DFT results

Au1 Ir2 Mg6 (space group P-3m1) by DFT-r2SCAN -> distance between the nearest magnesium and gold atoms 2.60 angstrom, distance between the nearest magnesium and iridium atoms 2.68 angstrom
HgN2F2 (space group C2/m) by r2SCAN+rVV10 -> NN N–N separation 1.09 angstrom, distance between the nearest mercury and fluorine atoms 2.31 angstrom
AcCm3(PO4)4 (space group Cm) by DFT-r2SCAN -> distance between the nearest phosphorus and oxygen atoms 1.54 angstrom, minimum Cm–O interatomic distance 2.38 angstrom, distance between the nearest actinium and oxygen atoms 2.46 angstrom
PdCu6Ag (space group P4/mmm) by DFT-r2SCAN -> NN Cu–Cu separation 2.59 angstrom, distance between the nearest palladium and copper atoms 2.59 angstrom, distance between the nearest copper and silver atoms 2.62 angstrom
Au2 La3 O1 (space group C2/c) by DFT-r2SCAN -> distance between the nearest lanthanum and oxygen atoms 2.30 angstrom, distance between the nearest lanthanum and gold atoms 3.10 angstrom
Ag2 Cs3 F9 K1 (space group P-3m1) by DFT-r2SCAN -> distance between the nearest silver and fluorine atoms 2.11 angstrom, distance between the nearest potassium and fluorine atoms 2.51 angstrom, distance between the nearest cesium and fluorine atoms 3.12 angstrom
Br6 Ca1 Rb1 Sb1 (space group P312) by r2SCAN+rVV10 -> distance between the nearest antimony and bromine atoms 2.82 angstrom, distance between the nearest calcium and bromine atoms 2.88 angstrom, distance between the nearest rubidium and bromine atoms 3.37 angstrom
Ca4NTe2 (space group I4/mmm) by r2SCAN+rVV10 -> distance between the nearest calcium and nitrogen atoms 2.39 angstrom, distance between the nearest calcium and tellurium atoms 3.18 angstrom
Al1 C2 Cr4 Si1 (space group P-6m2) by DFT-r2SCAN -> distance between the nearest chromium and carbon atoms 1.97 angstrom, distance between the nearest chromium and silicon atoms 2.50 angstrom, distance between the nearest chromium and aluminum atoms 2.67 angstrom
Fe1 Si1 Ta1 (space group P-62m) by DFT-r2SCAN -> distance between the nearest iron and silicon atoms 2.37 angstrom, distance between the nearest tantalum and silicon atoms 2.60 angstrom
Ir1 S1 Si1 (space group P21) by DFT-r2SCAN -> distance between the nearest silicon and sulfur atoms 2.27 angstrom, distance between the nearest iridium and silicon atoms 2.31 angstrom, distance between the nearest iridium and sulfur atoms 2.34 angstrom
Li1 P2 Y1 Zn1 (space group P3m1) by DFT-r2SCAN -> distance between the nearest zinc and phosphorus atoms 2.42 angstrom, distance between the nearest lithium and phosphorus atoms 2.46 angstrom, distance between the nearest yttrium and phosphorus atoms 2.81 angstrom
NbMnNi (space group Amm2) by DFT-r2SCAN -> NN Mn–Mn separation 2.39 angstrom, NN Ni–Ni separation 2.40 angstrom, distance between the nearest manganese and nickel atoms 2.41 angstrom, distance between the nearest niobium and nickel atoms 2.77 angstrom
PrV2O6(IO3) (space group Pbcm) by DFT-r2SCAN -> distance between the nearest vanadium and oxygen atoms 1.64 angstrom, distance between the nearest iodine and oxygen atoms 1.79 angstrom, distance between the nearest praseodymium and oxygen atoms 2.42 angstrom
Co2Pt9Cu (space group P4/mmm) by DFT-r2SCAN -> distance between the nearest cobalt and platinum atoms 2.72 angstrom, distance between the nearest platinum and copper atoms 2.73 angstrom, NN Pt–Pt separation 2.73 angstrom
ordered Sr0.5Ca0.5PdIn2 (space group Amm2) by DFT-r2SCAN -> distance between the nearest palladium and indium atoms 2.76 angstrom, distance between the nearest calcium and palladium atoms 2.98 angstrom, distance between the nearest strontium and palladium atoms 2.99 angstrom
B3 In1 O6 (space group C2) by DFT-r2SCAN -> distance between the nearest boron and oxygen atoms 1.33 angstrom, distance between the nearest indium and oxygen atoms 2.13 angstrom
Ge1 Mn1 Ni2 O6 (space group R3) by r2SCAN+U -> distance between the nearest germanium and oxygen atoms 1.84 angstrom, distance between the nearest manganese and oxygen atoms 1.87 angstrom, distance between the nearest nickel and oxygen atoms 2.01 angstrom
NaGd2RuO6 (space group P21/c) by DFT-r2SCAN -> distance between the nearest ruthenium and oxygen atoms 1.94 angstrom, distance between the nearest sodium and oxygen atoms 2.25 angstrom, distance between the nearest gadolinium and oxygen atoms 2.26 angstrom
Br3 Cr1 Rb1 (space group P-1) by r2SCAN+U+rVV10 -> distance between the nearest chromium and bromine atoms 2.54 angstrom, distance between the nearest rubidium and bromine atoms 3.45 angstrom
ordered ScPtIn0.5Ga1.5 (space group Cm) by DFT-r2SCAN -> distance between the nearest platinum and gallium atoms 2.56 angstrom, distance between the nearest platinum and indium atoms 2.70 angstrom, distance between the nearest scandium and platinum atoms 2.78 angstrom
Au2 Ba3 Ge4 Pd2 (space group Immm) by DFT-r2SCAN -> NN Ge–Ge separation 2.51 angstrom, distance between the nearest palladium and germanium atoms 2.55 angstrom, distance between the nearest gold and germanium atoms 2.64 angstrom, distance between the nearest barium and palladium atoms 3.40 angstrom, distance between the nearest barium and gold atoms 3.49 angstrom
Am4 Cu1 Pd3 (space group Pmm2) by DFT-r2SCAN -> distance between the nearest palladium and copper atoms 2.62 angstrom, NN Pd–Pd separation 2.79 angstrom, distance between the nearest americium and palladium atoms 3.02 angstrom
F1 Ho3 O12 Se4 (space group P63mc) by DFT-r2SCAN -> distance between the nearest selenium and oxygen atoms 1.69 angstrom, distance between the nearest holmium and oxygen atoms 2.30 angstrom, distance between the nearest holmium and fluorine atoms 2.32 angstrom